At the DFT-r2SCAN level, CuAu$_2$Sn$_4$ (C2/m) shows a D(E) averaged from about 0.2 eV below to about 0.2 eV above E$_F$ of 0.321 states/eV per atom. At the vdW-DF-C09 level, ZrCoNi6 (P4/mmm) shows a D(E) averaged from about 0.2 eV below to about 0.2 eV above E$_F$ of 1.288 states/eV per atom, a spin polarisation near the Fermi level of -70.24 % and a largest on-site spin moment of 1.800 μ_B. According to TM, In$_4$N$_2$PSb (Amm2) has a D(E) averaged from about 0.2 eV below to about 0.2 eV above E$_F$ of 0.161 states/eV per atom. According to DFT-r2SCAN, GeTi$_2$C$_2$Sn (I$\bar{4}$m2) (in the GeSi$_2$C$_2$Sn lattice) has a D(E) averaged from about 0.2 eV below to about 0.2 eV above E$_F$ of 0.221 states/eV per atom. At the DFT-HSE06 level, Mg$_4$PdCu$_2$ (R$\bar{3}$m) shows a D(E) averaged from about 0.2 eV below to about 0.2 eV above E$_F$ of 0.322 states/eV per atom, a Voigt–Reuss–Hill shear modulus of 29.43 GPa, a Young's modulus E in the Hill approximation of 75.83 GPa, an elastic stiffness coefficient c$_{11}$ of 100.5 GPa, an elastic stiffness coefficient c$_{12}$ of 51.68 GPa and an elastic stiffness coefficient c$_{13}$ of 35.13 GPa. According to DFT-HSE06, RhPtAl2 (P4/mmm) has a D(E) averaged from about 0.2 eV below to about 0.2 eV above E$_F$ of 0.202 states/eV per atom and an average v$_F$ of 10.75 10⁵ m/s. According to DFT-PBEsol, TiMoAs$_2$ (Pmc2$_1$) (-1% uniaxial deformation along [001]) has a D(E) averaged from about 0.2 eV below to about 0.2 eV above E$_F$ of 0.421 states/eV per atom, an energy difference ΔE with respect to the unstrained lattice of 1.004 meV atom⁻¹ and a uniaxial stress (+ tensile, − compressive) of -1.825 GPa. According to DFT-PBEsol, Hf$_2$CrAg (P4/mmm) has a D(E) averaged from about 0.2 eV below to about 0.2 eV above E$_F$ of 0.923 states/eV per atom, an average v$_F$ of 3.227 10⁵ m/s, a Voigt–Reuss–Hill shear modulus of 40.21 GPa, a Young's modulus E in the Hill approximation of 109.8 GPa, an elastic stiffness coefficient c$_{11}$ of 215.7 GPa and an elastic stiffness coefficient c$_{12}$ of 96.42 GPa. According to vdW-DF2, Pb$_2$Cd$_3$SeTe$_4$ (I4mm) has a D(E) averaged from about 0.2 eV below to about 0.2 eV above E$_F$ of 0.267 states/eV per atom. At the TM level, TaNi$_2$Si$_2$ (I4/mmm) shows a D(E) averaged from about 0.2 eV below to about 0.2 eV above E$_F$ of 0.481 states/eV per atom. At the DFT-HSE06 level, SrCd$_5$Bi$_4$ (P$\bar{3}$m1) (+1% uniaxial deformation along [11$\bar{2}$0]) shows a D(E) averaged from about 0.2 eV below to about 0.2 eV above E$_F$ of 0.180 states/eV per atom. According to DFT-HSE06, Pt$_5$CuAl$_4$ (P4/mmm) has a D(E) averaged from about 0.2 eV below to about 0.2 eV above E$_F$ of 0.196 states/eV per atom. According to DFT-PBEsol, Mo$_4$GaGeC$_2$ (P$\bar{6}$m2) has a D(E) averaged from about 0.2 eV below to about 0.2 eV above E$_F$ of 0.525 states/eV per atom. At the HSEsol level, NiCuAl (Imma) (at p = 6 GPa) (remark: doubtful: the k-mesh, or the interpolation on it, may be too coarse) shows a D(E) averaged from about 0.2 eV below to about 0.2 eV above E$_F$ of 0.369 states/eV per atom. According to DFT-r2SCAN, Al2NiAg3 (C2/m) has a D(E) averaged from about 0.2 eV below to about 0.2 eV above E$_F$ of 0.327 states/eV per atom. At the vdW-DF-cx level, MoTiTe4 (P2/m) (on the lattice of HfTiTe4) shows a D(E) averaged from about 0.2 eV below to about 0.2 eV above E$_F$ of 0.772 states/eV per atom, a spin polarisation near the Fermi level of 18.92 % and a largest on-site spin moment of 1.252 μ_B.